Simulation summary

[r2SCAN+D3(BJ)-ATM] Sr2ZrTiO6 (C2/m), +1.6% biaxial strain in the (001) plane: volume = 13.1 Å³/atom
[SevenNet-0 (machine-learned potential)] awaruite (Ni3Fe), under uniaxial strain of -3% in the [110] direction (remark: without LO-TO splitting): highest Γ-point phonon frequency = 309 cm^-1
[DFT (r2SCAN)] HgCd3STe3 (P3m1, #156), same cell size and shape as HgZn3STe3: theoretical energy band gap = 0.35 eV
[DFT (r2SCAN)] AcSeBr (P4/nmm, #129): ε_∞ (isotropic average) = 4.717, n_avg (long-wavelength limit, mean over directions) = 2.172, n_e − n_o = -0.123